First-principles data

| Compound | Symmetry | Case | Theory | Result |
|---|---|---|---|---|
| TiGeSiO6 | P2 | uniaxially strained by -1% along [010] | DFT (PBEsol) | total energy per atom referenced to zero strain 0.325 meV per atom; σ (uniaxial, tension positive) -0.581 GPa |
| ordered Na0.5Li0.5Te | P63/mmc | -0.75% isotropic strain within the (0001) plane | MACE-MPA-0 (machine-learned potential) | total energy per atom referenced to zero strain 0.582 meV per atom; average in-plane stress (tensile positive) -0.440 GPa |
| Pt3TeS2Se3 | - | atomically thin sheet, -1% in-plane biaxial strain | DFT (PBEsol) | total energy per atom referenced to zero strain 2.478 meV per atom; average in-plane stress (tensile positive) -0.991 N/m |
| La2MgIn9 | P-3m1 | -3% isotropic strain within the (0001) plane | PET-OMat-S (machine-learned potential) | total energy per atom referenced to zero strain 14.05 meV per atom; average in-plane stress (tensile positive) -3.124 GPa |
| HfZrTi4N6 | C2/m | uniaxially strained by +0.8% along [001] | SevenNet-0 (machine-learned potential) | total energy per atom referenced to zero strain 0.495 meV per atom; σ (uniaxial, tension positive) 1.892 GPa |
| Na6PBi | R-3m | +2.4% isotropic strain within the (0001) plane | DFT (PBEsol) | total energy per atom referenced to zero strain 4.170 meV per atom; average in-plane stress (tensile positive) 1.324 GPa |
| GaAlO3 | Cm | +3% uniaxial strain along [100] | SevenNet-l3i5 (machine-learned potential) | total energy per atom referenced to zero strain 4.487 meV per atom; σ (uniaxial, tension positive) 4.674 GPa |
| ordered W0.5Mo0.5S1.5Se0.5 | P3m1 | +2% isotropic strain within the (0001) plane | MACE-MPA-0+D3(BJ) (machine-learned potential) | total energy per atom referenced to zero strain 12.75 meV per atom; average in-plane stress (tensile positive) 5.313 GPa |
| ordered Sn0.125Si0.875 | P3m1 | (0001)-plane biaxial strain: +2%, cell clamped out of plane | PET-MAD-S 1.6 (machine-learned potential) | total energy per atom referenced to zero strain 10.31 meV per atom; average in-plane stress (tensile positive) 3.607 GPa |
| Ta2O5 | Cmmm | +1.5% isotropic strain within the (001) plane | PET-MAD-S 1.6 (machine-learned potential) | total energy per atom referenced to zero strain 10.15 meV per atom; average in-plane stress (tensile positive) 7.610 GPa |
| GeSSe | - | sheet, -1.5% biaxial strain in its plane | DFT (PBE) | total energy per atom referenced to zero strain 6.243 meV per atom; average in-plane stress (tensile positive) -1.681 N/m |
| hcp Fe | P63/mmc | +0.75% biaxial strain in the (10-10) plane | EAM (force field) | total energy per atom referenced to zero strain 0.777 meV per atom; average in-plane stress (tensile positive) 1.368 GPa |